{"compound": "Ba2 Pd1 Sn6", "space_group": "#164", "system": "(101̄0) surface, slab thickness = 11.9 Å", "method": "HSE06", "remark": "doubtful: it includes the strain energy of another functional's geometry", "surface energy per unit area [J/m^2]": 0.34}
{"compound": "Au1 Li5 O4", "space_group": "#12", "system": "O-site P, 1/16 substitution", "method": "HSE06", "theoretical widest DOS gap near the Fermi level E_F [eV]": 1.628, "theoretical energy gap between occupied and unoccupied states [eV]": 1.628, "total spin moment per cell [μB]": 1, "largest single-site spin moment (m_max) [μB]": 0.412}